Computed values

With ωB97M-V/SMD//B3LYP-D4, we obtain for OH⁻ attack on Si(SiH3)3–F (molecular model of silicon after a halogen etch) in water with rupture of the Si–F bond (3 added explicit waters, c(etchant) = 1 mol/L, along the associative path) (remark: this method missed its lab check; in ωB97M-V/SMD it lies below a neighboring minimum, so is no barrier from that side) a ΔG‡(TS1) vs. separated reactants (Si–O formation + H transfer, 25 °C) of 16.0 kJ mol⁻¹.

With LC-ωPBE-D3(BJ)/SMD//B3LYP-D4, we obtain for the aqueous cleavage of the Ge-O bond of GeF3-OGe(OH)3 (a cluster model of GeO2) by F⁻ (3 further explicit waters, etchant at 1 mol/L, associative path) (remark: this method missed its lab check; no saddle was found, so a constrained structure stands in for it; in ωB97M-V/SMD it lies below a neighboring minimum, so is no barrier from that side) a ΔG‡(TS1) vs. separated reactants (Ge–F formation, 25 °C) of 17.4 kJ mol⁻¹.

With ωB97M-V/SMD//B3LYP-D4, we obtain for Ge–H bond oxidation in Ge(GeH3)F2-H (germanium cluster model) by aqueous H2O2 (multistep oxidation in 1 M etchant with 3 extra explicit solvent waters) (remark: this method missed its lab check; in ωB97M-V/SMD it lies below a neighboring minimum, so is no barrier from that side) a first transition-state Gibbs energy referenced to infinitely separated reactants (germanium–oxygen bond formation and 2 hydrogen transfers, 25 °C) of 49.8 kJ mol⁻¹.

Calculations on Ge–Ge oxidation in GeF3–GeH3 (Ge cluster model) by HO2⁻(aq) (multistep oxidation in 1 M etchant with 3 extra explicit solvent waters) with LC-ωPBE-D3(BJ)/SMD//B3LYP-D4 (remark: this method missed its lab check; no saddle was found, so a constrained structure stands in for it; in ωB97M-V/SMD it lies below a neighboring minimum, so is no barrier from that side) yield a ΔG‡(TS1) vs. separated reactants (Ge–O formation, 25 °C) of 21.4 kJ mol⁻¹.

Calculations on hydrolysis of the Ge–Sn bond in the GeSn cluster model Ge(OH)3-SnH3 by H2O in aqueous solution (extra explicit H2O: 3, medium: pure water, mechanism: associative) with ωB97M-V/C-PCM//B3LYP-D4 (remark: this method missed its lab check; in ωB97M-V/SMD it lies below a neighboring minimum, so is no barrier from that side) yield a first transition-state Gibbs energy referenced to infinitely separated reactants (germanium–oxygen bond formation and 2 hydrogen transfers, 25 °C) of 86.7 kJ mol⁻¹.

Calculations on H3PO4-induced Si–N bond scission at the Si(OH)2-NH unit of the silicon nitride model ring Si(OH)2NH(SiH2NH) in water (3 added explicit waters, c(etchant) = 1 mol/L, along the associative path) with r²SCAN-D4/SMD//B3LYP-D4 (remark: this method missed its lab check; no saddle was found, so a constrained structure stands in for it) yield a first transition-state Gibbs energy referenced to infinitely separated reactants (silicon–oxygen bond formation and 3 hydrogen transfers, 25 °C) of 0.3 kJ mol⁻¹.

Calculations on the silicon wet-etch step in which aqueous HF breaks the Si-O bond of the model cluster SiH2(SiH3)-OH (3 added explicit waters, c(etchant) = 1 mol/L, along the associative path) with ωB97M-V/SMD//B3LYP-D4 (remark: this method missed its lab check; in ωB97M-V/SMD it lies below a neighboring minimum, so is no barrier from that side) yield a first transition-state Gibbs energy referenced to infinitely separated reactants (silicon–fluorine bond formation and 2 hydrogen transfers, 25 °C) of 54.6 kJ mol⁻¹ and a Gibbs free energy change from the isolated reactants to the second transition state (involving 2 H transfers) at 25 °C of 53.0 kJ mol⁻¹.

With ωB97M-V/SMD//B3LYP-D4, we obtain for the oxidation of the Si–C bond in low-k OSG (modeled as a SiF3-CH3 cluster) by H2O2 in water (multistep oxidation in 1 M etchant with 3 extra explicit solvent waters) (remark: this method missed its lab check; in ωB97M-V/SMD it lies below a neighboring minimum, so is no barrier from that side) a ΔG‡(TS1) vs. separated reactants (Si–O formation + H transfer, 25 °C) of 51.3 kJ mol⁻¹.

With LC-ωPBE-D3(BJ)/SMD//B3LYP-D4, we obtain for Ge–Si bond cleavage in Ge(SiH3)(OH)2-SiH3 (a cluster model of SiGe) by NH3 in aqueous solution (direct mechanism with no adduct intermediate, 3 additional explicit waters, etchant concentration 1 mol/L) (remark: this method missed its lab check; no saddle was found, so a constrained structure stands in for it) a Gibbs free energy change from the isolated reactants to the first transition state, where the germanium–nitrogen bond forms and the germanium–silicon bond breaks, at 25 °C of 151.6 kJ mol⁻¹.

Calculations on F⁻-mediated splitting of Ge(OH)F2-OGe(OH)3 (GeO2 model cluster) at its Ge–O bond under aqueous conditions (3 added explicit waters, c(etchant) = 1 mol/L, along the associative path) with PBE0-D3(BJ)/SMD//B3LYP-D4 (remark: this method missed its lab check; in ωB97M-V/SMD it lies below a neighboring minimum, so is no barrier from that side) yield a ΔG‡(TS1) vs. separated reactants (Ge–F formation, 25 °C) of 1.8 kJ mol⁻¹.

Calculations on the attack of aqueous F⁻, accompanied by NH4⁺, on SiO2 (modeled by the SiF3-OSiH3 cluster) with rupture of the Si–O bond (3 more waters included explicitly, 1 mol dm⁻³ etchant with its components already associated, proceeds associatively) with r²SCAN-D4/SMD//B3LYP-D4 (remark: this method missed its lab check; no saddle was found, so a constrained structure stands in for it; in ωB97M-V/SMD it lies below a neighboring minimum, so is no barrier from that side) yield a ΔG‡(TS1) vs. separated reactants (Si–F formation, 25 °C) of 20.8 kJ mol⁻¹.

Calculations on acidic Si-O hydrolysis of Si(OH)3-OAl(OH)2(H2O) (Al silicate cluster) with H3O⁺(aq) (3 added explicit waters, c(etchant) = 1 mol/L, along the associative path) with LC-ωPBE-D3(BJ)/SMD//B3LYP-D4 (remark: this method missed its lab check; in ωB97M-V/SMD it lies below a neighboring minimum, so is no barrier from that side; includes the metal's uptake of water; the metal may hold too few waters; forms with a further bridge, which can be much lower, were left out) yield a first transition-state Gibbs energy referenced to infinitely separated reactants (silicon–oxygen bond formation and 2 hydrogen transfers, 25 °C) of 46.9 kJ mol⁻¹.